DFT results

Compound; Space group; Theory; Result
Sr2AlO3F; P4/nmm; Boltzmann equation in r²SCAN; "fraction of the phonon thermal conductivity carried by interband tunneling at 300 K (r2SCAN BTE) 5.64 %; ratio of largest to smallest principal lattice thermal conductivity at 300 K from the phonon Boltzmann equation at the r²SCAN level 2.96; smallest principal value of the lattice thermal conductivity tensor at 300 K from the Boltzmann transport equation with r²SCAN 2.89 W/m·K; mean fractional phonon linewidth ⟨Γ/ω⟩ at T = 300 K from r²SCAN 2.2 %; mean κ_lat at T = 300 K obtained by solving the phonon Boltzmann equation with r2SCAN force constants 6.66 W/m·K"
ThZnAsN; R-3m; Boltzmann equation in r²SCAN; "fraction of the phonon thermal conductivity carried by interband tunneling at 300 K (r2SCAN BTE) 1.00 %; ratio of largest to smallest principal lattice thermal conductivity at 300 K from the phonon Boltzmann equation at the r²SCAN level 2.54; smallest principal value of the lattice thermal conductivity tensor at 300 K from the Boltzmann transport equation with r²SCAN 3.96 W/m·K; mean ratio of phonon line width to phonon frequency at 300 K (DFT-BTE, r2SCAN) 1.60 %; mean κ_lat at T = 300 K obtained by solving the phonon Boltzmann equation with r2SCAN force constants 8.02 W/m·K; average lattice thermal conductivity at 300 K for a grain size of 20 nm (r2SCAN) 2.46 W/m·K"
MnO₄W; P2/c; Boltzmann equation in r²SCAN; "fraction of the phonon thermal conductivity carried by interband tunneling at 300 K (r2SCAN BTE) 5.38 %; mean ratio of phonon line width to phonon frequency at 300 K (DFT-BTE, r2SCAN) 1.93 %"
wurtzite-derived Mg₂N₃Sb; -; Boltzmann equation in r²SCAN; "fraction of the phonon thermal conductivity carried by interband tunneling at 300 K (r2SCAN BTE) 0.36 %; ratio of largest to smallest principal lattice thermal conductivity at 300 K from the phonon Boltzmann equation at the r²SCAN level 1.25; smallest principal value of the lattice thermal conductivity tensor at 300 K from the Boltzmann transport equation with r²SCAN 38.24 W/m·K; mean ratio of phonon line width to phonon frequency at 300 K (DFT-BTE, r2SCAN) 0.48 %; mean κ_lat at T = 300 K obtained by solving the phonon Boltzmann equation with r2SCAN force constants 41.69 W/m·K"